Calculated properties

1. gaseous AlH2(NHtBu), name: (tert-butylamido)dihydridoaluminium: r²SCAN-D4//ωB97X-D3(BJ) (remark: not checked against measurements) adiabatic ionisation energy 8.11 eV
2. gaseous In(NEtMe)2, name: bis(ethylmethylamido)indium: PBE0-D3(BJ)//ωB97X-D3(BJ) (remark: not checked against measurements; the ion is at best metastable) adiabatic ionisation energy 6.03 eV
3. gaseous Ta(NH2), name: amidotantalum: CCSD(T)//ωB97X-D3(BJ) (remark: not checked against measurements; a ground state's spin is unsure) adiabatic ionisation energy 7.00 eV
4. gaseous BH(NHMe)2, name: bis(methylamino)borane: B2GP-PLYP-D3(BJ)//ωB97X-D3(BJ) (remark: not checked against measurements) adiabatic ionisation energy 8.21 eV
5. gaseous C7H5F2 (SMILES F[C](F)c1ccccc1): ωB97M-V//ωB97X-D3(BJ) (remark: not checked against measurements) adiabatic ionisation energy 6.87 eV
6. gaseous TiClBr2, name: dibromochlorotitanium: B2GP-PLYP-D3(BJ)//ωB97X-D3(BJ) (remark: not checked against measurements) adiabatic ionisation energy 8.45 eV, vertical electron affinity (VEA) 1.71 eV, AEA 2.14 eV, VDE (anion) 2.57 eV
7. gaseous PMe(NEt2), name: (diethylamido)(methyl)phosphorus: ωB97M-V//ωB97X-D3(BJ) (remark: not checked against measurements) adiabatic ionisation energy 5.98 eV
8. gaseous PtO(OH), name: hydroxooxoplatinum: B2GP-PLYP-D3(BJ)//ωB97X-D3(BJ) (remark: not checked against measurements; the double hybrid and the other functionals disagree; spin-contaminated) adiabatic ionisation energy 9.05 eV
9. gaseous RhH2Cl, name: chlorodihydridorhodium: PBE0-D3(BJ)//ωB97X-D3(BJ) (remark: not checked against measurements; a species has a lower, rearranged form; a ground state's spin is unsure) adiabatic ionization energy (rearranged cation) 9.16 eV
10. gaseous Ni(CO)(PH3), name: carbonyl(phosphine)nickel: B2GP-PLYP-D3(BJ)//ωB97X-D3(BJ) (remark: not checked against measurements; the double hybrid and the other functionals disagree) adiabatic ionisation energy 8.05 eV
11. gaseous ReO3(OH), name: hydroxotrioxorhenium: B2GP-PLYP-D3(BJ)//ωB97X-D3(BJ) (remark: not checked against measurements) adiabatic ionisation energy 11.87 eV, vertical electron affinity (VEA) 0.46 eV, AEA 1.36 eV, VDE (anion) 2.02 eV
12. gaseous Ta(OEt), name: ethoxotantalum: CCSD(T)//ωB97X-D3(BJ) (remark: not checked against measurements; spin-contaminated; a ground state's spin is unsure) adiabatic ionisation energy 6.56 eV
13. gaseous RhF(OH), name: fluoro(hydroxo)rhodium: CCSD(T)//ωB97X-D3(BJ) (remark: not checked against measurements) adiabatic ionisation energy 9.95 eV, vertical electron affinity (VEA) 2.23 eV, AEA 2.38 eV, VDE (anion) 2.58 eV
14. gaseous RuOI2, name: diiodooxoruthenium: B2GP-PLYP-D3(BJ)//ωB97X-D3(BJ) (remark: not checked against measurements; a ground state's spin is unsure) adiabatic ionisation energy 8.56 eV, AEA 2.83 eV
15. gaseous Cr(CO)6, name: hexacarbonylchromium: B2GP-PLYP-D3(BJ)//ωB97X-D3(BJ) (remark: this method's mean absolute error is over its lab check's limit; the double hybrid and the other functionals disagree) adiabatic ionisation energy 9.23 eV
16. gaseous c-C4F8, name: octafluorocyclobutane: r²SCAN-D4//ωB97X-D3(BJ) adiabatic ionisation energy 10.78 eV
17. gaseous LaEt2, name: diethyllanthanum: ωB97M-V//ωB97X-D3(BJ) (remark: not checked against measurements) adiabatic ionisation energy 4.55 eV
18. gaseous Ni(CO)(SMe2), name: carbonyl(dimethyl sulfide)nickel: ωB97M-V//ωB97X-D3(BJ) (remark: not checked against measurements) adiabatic ionisation energy 6.11 eV
19. gaseous SiHBrI2, name: bromodiiodosilane: r²SCAN-D4//ωB97X-D3(BJ) (remark: not checked against measurements) adiabatic ionization energy (rearranged cation) 9.16 eV, vertical electron affinity (VEA) 0.27 eV, AEA 1.56 eV, VDE (anion) 2.67 eV
20. gaseous CHClBr, name: bromochloromethyl radical: ωB97M-V//ωB97X-D3(BJ) adiabatic ionisation energy 8.12 eV
21. gaseous CH3CH2CH2O: ωB97M-V//ωB97X-D3(BJ) (remark: not checked against measurements) adiabatic ionization energy (rearranged cation) 6.09 eV
22. gaseous Ga(iPr)3, name: triisopropylgallium: PBE0-D3(BJ)//ωB97X-D3(BJ) (remark: not checked against measurements) adiabatic ionisation energy 7.25 eV, AEA 0.16 eV, VDE (anion) 0.85 eV
23. gaseous (CH3)2CSH: ωB97M-V//ωB97X-D3(BJ) (remark: not checked against measurements) adiabatic ionisation energy 6.38 eV
24. gaseous ZrF4, name: zirconium tetrafluoride: ωB97M-V//ωB97X-D3(BJ) (remark: not checked against measurements) adiabatic ionisation energy 13.81 eV, AEA 0.55 eV, VDE (anion) 1.81 eV